Calculated properties

Compound	Functional	Remark	Result
single Au adatom at a close-packed step of Rh(100)	PBEsol	the same calculation in r2SCAN+rVV10 missed its lab check on barriers	migration barrier on the upper terrace, by hopping 0.656 eV; edge-diffusion activation barrier at the lower step edge (hop mechanism) 0.418 eV; Ea for step descent by hopping (initial state at the upper step edge) 0.797 eV; ESB for a descending hop (descent transition state relative to terrace transition state) 0.142 eV
a single Hf adatom at an A step (with a square microfacet) of Ir(111)	r2SCAN+rVV10	this method missed its lab check on barriers	migration barrier on the upper terrace, by hopping 0.450 eV; edge-diffusion activation barrier at the lower step edge (hop mechanism) 0.676 eV; Ea for step descent by hopping (initial state at the upper step edge) 0.969 eV; ESB for a descending hop (descent transition state relative to terrace transition state) 0.730 eV; energy barrier for an adatom at the upper step edge to descend by exchange with a step-edge atom 0.743 eV; Ehrlich–Schwöbel barrier via atomic exchange (saddle-point energy at the step minus that on the terrace) 0.504 eV
a single Zr adatom at a B step (with a triangular microfacet) of Pt(111)	r2SCAN+rVV10	this method missed its lab check on barriers; the adatom is metastable, as it's lower once it enters or rearranges the surface; the slab's magnetism may be an artefact	migration barrier on the upper terrace, by hopping 0.169 eV; edge-diffusion activation barrier at the lower step edge (hop mechanism) 0.628 eV; Ea for step descent by hopping (initial state at the upper step edge) 0.611 eV; ESB for a descending hop (descent transition state relative to terrace transition state) 0.925 eV; energy barrier for an adatom at the upper step edge to descend by exchange with a step-edge atom 0.039 eV; Ehrlich–Schwöbel barrier via atomic exchange (saddle-point energy at the step minus that on the terrace) 0.353 eV
single Bi adatom at a close-packed step of Mo(110)	PBEsol	the same calculation in r2SCAN+rVV10 missed its lab check on barriers	migration barrier on the upper terrace, by hopping 0.513 eV; edge-diffusion activation barrier at the lower step edge (hop mechanism) 0.409 eV; Ea for step descent by hopping (initial state at the upper step edge) 0.832 eV; ESB for a descending hop (descent transition state relative to terrace transition state) 0.568 eV; energy barrier for an adatom at the upper step edge to descend by exchange with a step-edge atom 1.039 eV; Ehrlich–Schwöbel barrier via atomic exchange (saddle-point energy at the step minus that on the terrace) 0.774 eV
a single Ni adatom at an A step (with a square microfacet) of Ti(0001)	r2SCAN+rVV10	this method missed its lab check on barriers	migration barrier on the upper terrace, by hopping 0.109 eV; edge-diffusion activation barrier at the lower step edge (hop mechanism) 0.482 eV; Ea for step descent by hopping (initial state at the upper step edge) 1.168 eV; ESB for a descending hop (descent transition state relative to terrace transition state) 1.031 eV; energy barrier for an adatom at the upper step edge to descend by exchange with a step-edge atom 0.247 eV; Ehrlich–Schwöbel barrier via atomic exchange (saddle-point energy at the step minus that on the terrace) 0.110 eV
single Al adatom at a B-type step on Al(111) with 50% Bi in the edge row, at every other site	PBEsol	the same calculation in r2SCAN+rVV10 missed its lab check on barriers; it may sink or react before it hops; the added element's arrangement is assumed	migration barrier on the upper terrace, by hopping 0.089 eV
single Zn adatom at a close-packed step of Au(100)	r2SCAN+rVV10	this method missed its lab check on barriers	migration barrier on the upper terrace, by hopping 0.718 eV; edge-diffusion activation barrier at the lower step edge (hop mechanism) 0.531 eV; ESB for a descending hop (descent transition state relative to terrace transition state) 0.128 eV; energy barrier for an adatom at the upper step edge to descend by exchange with a step-edge atom 0.483 eV; Ehrlich–Schwöbel barrier via atomic exchange (saddle-point energy at the step minus that on the terrace) -0.199 eV